Calculated properties

compound & symmetry & system & functional & remark & electron effective mass m* [m₀] \\
\hline
natroxalate (NaCO₂) & - & +0.5% uniaxial strain along [010] & WC & - & 2.87 \\
orthorhombic In₃PAs₂ & Imm2 & - & r2SCAN & - & 0.03 \\
tetragonal K₃TaO₈ & I4̄2m & - & r2SCAN & - & 1.55 \\
CdI2-type HfS₂ & - & - & LAK & - & 0.62 \\
tetragonal Cs₃NbO₈ & I4̄2m & - & SCAN & - & 2.05 \\
orthorhombic ScTaO₄ & Cmmm & - & r2SCAN & doubtful & 0.86 \\
orthorhombic SnSi₂O₆ & C222 & - & GLLB-SC & - & 0.71 \\
monoclinic BaAl₂ZrO₆ & P2₁/m & on the lattice of BaAl2TiO6 & PBEsol & - & 0.63 \\
MgCd3S4 & Pm & - & PBEsol & - & 0.16 \\
Cd2HgF6 & P-3m1 & +3% biaxial strain in the (0001) plane & LDA & - & 0.35 \\
trigonal Sn₃N₄ & P31c & - & r2SCAN & - & 0.12 \\
monoclinic ordered Sn₁.₅Si₁.₅N₄ & Pm & +2.4% biaxial strain in the (010) plane, other dimensions held & r2SCAN & - & 0.28 \\